Ag<sub>2</sub>CdTe<sub>4</sub>Ti [I-42m, No. 121] by PET-OMat-S (machine-learned potential) (remark: without LO-TO splitting) → maximum zone-center phonon frequency (no LO-TO splitting) 265 cm⁻¹
NbS2IBr [P-1] by MACE-MPA-0+D3(BJ) (machine-learned potential) → minimum optical phonon frequency ω<sub>min</sub> at the Γ point (imaginary modes negative) 58.29 cm⁻¹
ordered Ba<sub>0.75</sub>Ca<sub>0.25</sub>Te [Cmmm, No. 65], -1% biaxial strain parallel to (001) by optB88-vdW → calculated E<sub>gap</sub> 1.9 eV
ordered In<sub>0.25</sub>Al<sub>0.75</sub>P<sub>0.75</sub>As<sub>0.25</sub> [P3m1, No. 156] by HISS → calculated minimum direct band gap 2.799 eV
AsOSc<sub>2</sub> [R-3m, No. 166] by PBEsol → θ<sub>D</sub>^el 492.4 K
ordered Si<sub>0.3</sub>Ge<sub>0.7</sub> [R3m, No. 160] by LDA → heat of formation 0.0 eV atom⁻¹
Ba3Mg2As4 [C2/m] by rev-vdW-DF2 (remark: doubtful: the cell isn't fully relaxed) → heat of formation -1.0 eV atom⁻¹
Ag<sub>2</sub>CoInPd [P3m1, No. 156] by SCAN (remark: doubtful: it includes the strain energy of another functional's geometry) → heat of formation 0.0 eV atom⁻¹
Al<sub>3</sub>Hf<sub>2</sub>Ru [R-3m, No. 166] by N12 (remark: without LO-TO splitting) → maximum zone-center phonon frequency (no LO-TO splitting) 486 cm⁻¹
Ga<sub>2</sub>YZn<sub>2</sub> [I4/mmm, No. 139] by LDA → DOS within ~0.2 eV of E<sub>F</sub> 0.220 states/eV per atom
CrFe<sub>3</sub>NiPd [R3m, No. 160] by r2SCAN → DOS within ~0.4 eV of E<sub>F</sub> 0.776 states/eV per atom, spin polarisation near the Fermi level -24.84 %, highest Γ-point phonon frequency of the simulation cell 371.7 cm⁻¹, largest atomic spin magnetic moment 3.535 Bohr magnetons, mixing enthalpy with respect to F-43m CrPdNi<sub>4</sub> and F-43m CrPdFe<sub>4</sub> -46.63 meV per atom
half-Heusler AuScSn [F-43m, No. 216], at p = 3 GPa by PBEsol → cell parameter a 6.356 Å, crystal density 9.329 g/cm3, mean distance to the closest neighbouring atom 2.752 Å, shortest center-to-vertex distance in the Au coordination polyhedron 2.752 Å, d<sub>max</sub> from Au to its first coordination shell 2.752 Å, volumetric change -2.691 %; vs experimental value: AuScSn (MgAgAs type, F-43m) at ambient pressure: a = 6.422 Å (X-ray powder diffraction)
ordered Na<sub>0.5</sub>Li<sub>0.5</sub>ZnI<sub>3</sub> [Cm, No. 8] by PBEsol → Voigt–Reuss–Hill shear modulus 6.59 GPa, E<sub>VRH</sub> 17.34 GPa, Poisson's ratio (Hill) 0.315, polycrystalline P-wave velocity 2.328 km s⁻¹, S-wave velocity of the polycrystalline material 1.209 km s⁻¹
zinc blende indium phosphide [F-43m, No. 216], shear strain of +1.2% between the [110] and [001] directions by LDA (VWN) → calculated minimum direct band gap 0.314 eV; vs experimental value: unstrained InP (F-43m): band gap = 1.41 eV
ordered Ta<sub>0.5</sub>Nb<sub>0.5</sub>Mo<sub>3</sub> [P4/mmm, No. 123], +2% biaxial strain parallel to (100) by PBEsol → minimum optical phonon frequency ω<sub>min</sub> at the Γ point (imaginary modes negative) 121.6 cm⁻¹
RuTi<sub>2</sub> [I4/mmm, No. 139] by r2SCAN (remark: doubtful) → polarization-averaged intraband plasma energy 4.529 eV